V₄O₅F₇ (space group P1); r2SCAN+U; crystal density: 3.51 g/cc
CmOI (space group P4/nmm); r2SCAN+rVV10; highest magnetic moment on any atom: 6.35 μB; magnetization: 0.00 T; energy gain of the FM state over the most stable alternative spin configuration: -25.9 meV per magnetic atom
yttrium cobalt hafnium nitride (YCoHfN₃) (space group C2/m); r²SCAN; magnetization M: 0.00 μ_B/atom
Ba5TeS4 (space group P63/mmc); r2SCAN+rVV10; crystal density: 4.51 g/cc; E_compound − E_competing phases: 30 meV per atom; cohesive energy Ec: 4.93 eV per atom
Y₂O₂(CN₂) (yttrium oxide carbodiimide) (space group Fmmm); AFQMC on cohesion (with the RPA's size correction); AFQMC atomization energy per atom: 6.78 eV per atom; fraction of the cohesive energy due to electron correlation: 32 %
NiBi₆Ca₅O₁₂Cl₆ (space group Pm); r2SCAN+rVV10; bulk modulus K: 48 GPa
chromium hafnium nitride (CrHf₃N₅) (space group P2₁/m); r²SCAN; highest magnetic moment on any atom: 2.35 μB; magnetization: 0.00 T; energy gain of the FM state over the most stable alternative spin configuration: -46 meV per magnetic atom
cobalt iridium oxide (Co₂IrO₄) (space group C2/m); r2SCAN+U; mean atomic volume: 11.3 Å^3/atom
c-boron monophosphide; diffusion Monte Carlo on cohesion (with LDA's fixed nodes); E_coh (DMC): 5.17 eV per atom; vs experiment: cohesive energy 5.04 eV per atom (heats of formation)
intermetallic Fe₃CoAl₄ (space group P1); r²SCAN; crystal density: 5.52 g/cc; E_compound − E_competing phases: 92 meV per atom; cohesive energy Ec: 4.36 eV per atom; electronic DOS g(EF): 0.52 per eV per atom
manganese hafnium nitride (MnHfN₂) (space group P3m1); r2SCAN+U; net magnetization after relaxing the spin orientations: 0.00 T; energy of the FM state above the lowest magnetic order (collinear or noncollinear): 233 meV per magnetic atom
Mn₄SiO₁₀ (space group P-42₁m); r²SCAN; magnetization M: 0.00 μ_B/atom